Calculated properties

formula  case  functional  remark  segregation energy from substitutional solution in bulk copper (negative when the solute is bound) [eV]
Ag impurity at the fcc-Cu Σ13(431)[-111] STGB  replacing the least crowded copper atom, one solute atom for every 0.98 nm²  DFT-r2SCAN  this method missed its lab check  -0.64